Simulation summary

At the r2SCAN meta-GGA level, orthorhombic BeKP (space group Pnma) shows an energy of formation of -0.59 eV/atom. At the r2SCAN shifted to the HSE06 gap level, monoclinic VPbLiO5 (space group C2/c) shows a refractive index at 589 nm (perpendicular to the bc plane) of 2.06, a refractive index at 589 nm (along b) of 2.12 and a refractive index at 589 nm (along c) of 2.15. At the r2SCAN meta-GGA level, orthorhombic AlAuMgCa (space group Cmc21) shows an energy of formation of -0.57 eV/atom. According to r2SCAN meta-GGA, monoclinic Ba2TeO5 (space group C2/c) (remark: elastically unstable) has an elastic constant (C46) of 15.0 GPa. At the r2SCAN+U level, RbMnCmWO6 (space group P21) shows a nearest neighbours (W–O) of 1.79 Å, a nearest neighbours (Mn–O) of 2.06 Å, a nearest neighbours (Cm–O) of 2.33 Å and a nearest neighbours (Rb–O) of 2.77 Å. At the r2SCAN+rVV10 level, rhombohedral Y8Te3Se3S (space group R-3m) shows a unscreened plasma energy of free electrons of 2.23 eV, a least unscreened plasma energy over polarisations of 1.66 eV, a lowest plasmon of 15.73 eV, a plasmonic quality −ε1/ε2 at 633 nm of 0.28, a sunlight absorbed by an opaque piece of 46 % and a daylight through a 10 nm film of 43 %. At the r2SCAN meta-GGA level, PuAlSiH (space group P-6m2) shows a volume of 15.7 Å³/atom. At the r2SCAN+U level, monoclinic BaVP2O8 (space group C2/m) shows a mean Bader basin volume (Ba) of 24.8 Å³, a mean Bader basin volume (V) of 6.7 Å³, a mean Bader basin volume (P) of 2.8 Å³ and a mean Bader basin volume (O) of 15.4 Å³. At the r2SCAN meta-GGA level, cubic lanthanum stannate (space group Fd-3m) shows a mean Bader charge (La) of 2.17 e, a mean Bader charge (Sn) of 2.57 e and a mean Bader charge (O) of -1.35 e. At the HSE06 hybrid DFT level, monoclinic Zn2LiNaF8 (space group C2/m) shows a theoretical band gap of 2.19 eV. At the r2SCAN meta-GGA level, tetragonal Ga2PdNiTi2Li2 (space group P-4m2) shows a mean Bader charge (Li) of 0.82 e, a mean Bader charge (Ti) of 1.28 e, a mean Bader charge (Ni) of -1.37 e, a mean Bader charge (Pd) of -1.75 e and a mean Bader charge (Ga) of -0.55 e. According to r2SCAN + SOC, orthorhombic CdRbCsBr4 (space group Ama2) has a valence spin splitting of 0.00 meV, a valence spin splitting coefficient α of 0.08 eV Å and a conduction spin splitting of 0.00 meV. At the r2SCAN meta-GGA level, tetragonal Ru5ZrHf2B2 (space group P4/mbm) shows a states at the Fermi level per eV per atom of its element (Hf 5d) of 0.52, a states at the Fermi level per eV per atom of its element (Zr 4d) of 0.31, a states at the Fermi level per eV per atom of its element (Ru 4d) of 0.63 and a states at the Fermi level per eV per atom of its element (B 2p) of 0.19. At the r2SCAN meta-GGA level, tetragonal RhCo2Nb (space group P4/mmm) shows a states at the Fermi level of 0.65 per eV per atom. According to r2SCAN meta-GGA, tetragonal Al2Pd3Sc (space group P4/mmm) has a shear modulus of 48.3 GPa, a Young's modulus of 131 GPa, a Poisson ratio of 0.35, a density of 7.54 g/cm³, a hydrostatic bulk modulus of 149 GPa and a universal anisotropy index of 2.5. At the r2SCAN+U level, TbCuB5O10 (space group Ibam) (remark: 4f levels left out) shows an energy above hull of 27 meV/atom, a density of 4.30 g/cm³ and a net moment without 4f moments of 1 μB per formula unit. At the r2SCAN meta-GGA level, tetragonal Ag3Mg4 (space group I4/mmm) shows a bulk modulus of 63 GPa. According to r2SCAN meta-GGA, EuGd2BeO5 (space group P21/c) has a magnetisation of 0.75 T. At the r2SCAN meta-GGA level, hexagonal ZnTi4SbN2 (space group P-6m2) shows an interband ε2 (3 eV) of 10 and an interband ε2 (5 eV) of 12. At the r2SCAN meta-GGA level, LaNiZnAl (space group R3m) shows a unscreened plasma energy of free electrons of 3.89 eV, a least unscreened plasma energy over polarisations of 3.01 eV, a lowest plasmon of 12.78 eV, a plasmonic quality −ε1/ε2 at 633 nm of 0.35, a sunlight absorbed by an opaque piece of 40 % and a daylight through a 10 nm film of 33 %. According to r2SCAN meta-GGA, AcGaNpO6 (space group P312) has an effective density of valence states at 300 K of 2.4e+21 per cm³, a distance to the next valence band of its spin of 0.58 eV and a distance to the valence top of the other spin of 0.47 eV. According to r2SCAN shifted to the HSE06 gap, orthorhombic VCdAgO4 (space group Pnma) has a refractive index at long wavelengths of 2.14, an electronic permittivity of 4.58, a refractive index at 589 nm of 2.22, a birefringence at long wavelengths of 0.111, a birefringence at 589 nm of 0.135 and a Abbe number of 20. At the r2SCAN+U level, triclinic Mn4P3O12 (space group P-1) shows a mean Bader basin volume (Mn) of 10.8 Å³, a mean Bader basin volume (P) of 2.8 Å³ and a mean Bader basin volume (O) of 15.6 Å³. According to r2SCAN+rVV10, Y2Te3 (space group C2/m) has an energy of formation of -1.68 eV/atom. According to r2SCAN+U, triclinic SrCr2P4O14 (space group P-1) has an electron mass (along [1−1−1]) of 0.80 m_e, an electron mass (at 6° from [01−1]) of 3.6 m_e and an electron mass (at 22° from the normal to the bc plane) of 13 m_e. At the r2SCAN meta-GGA level, orthorhombic bismuth pyrotitanate (space group Ima2) shows a mean Bader charge (Bi) of 1.98 e, a mean Bader charge (Ti) of 2.36 e and a mean Bader charge (O) of -1.24 e. According to r2SCAN+rVV10 shifted to the HSE06 gap, rhombohedral HgK4As2 (space group R-3m) has a theoretical onset above band gap of 0.66 eV, an onset of direct absorption at 10 per μm of 2.46 eV, a direct absorption at 589 nm of 1.1 per μm and an efficiency of an ideal solar cell 0.5 μm thick by direct absorption of 16.8 %. According to r2SCAN meta-GGA, Ru-99 Mossbauer data on cubic RuLu (space group Pm-3m) has an isomer shift against Ru metal (Ru) of -0.21 mm/s and a quadrupole coupling (Ru) of 0.00 mm/s. According to r2SCAN meta-GGA, monoclinic W5Nb2Ta5 (space group C2/m) has a width of hyperbolic range of 0.00 eV and a mean interband ε2 from 800 to 2500 nm of 30. At the r2SCAN meta-GGA level, rhombohedral Al9La5 (space group R-3m) shows an electrons per atom (filled shells, La 5d) of 2.3, a band centre from the Fermi level (filled shells, La 5d) of -1.87 eV, an electrons per atom (filled shells, La 4f) of 0.1, a band centre from the Fermi level (filled shells, La 4f) of -1.27 eV, an electrons per atom (filled shells, Al 3p) of 2.1 and a band centre from the Fermi level (filled shells, Al 3p) of -2.63 eV. At the r2SCAN+U level, monoclinic CeBaI4 (space group C2/c) shows a shear modulus of 11.1 GPa, a Young's modulus of 28.1 GPa, a Poisson ratio of 0.27, a density of 5.13 g/cm³, a hydrostatic bulk modulus of 19.8 GPa and a universal anisotropy index of 0.96. According to r2SCAN meta-GGA, triclinic SnPbTl2F6 (space group P1) has a mean Bader basin volume (Tl) of 31.2 Å³, a mean Bader basin volume (Pb) of 24.9 Å³, a mean Bader basin volume (Sn) of 23.5 Å³ and a mean Bader basin volume (F) of 15.1 Å³.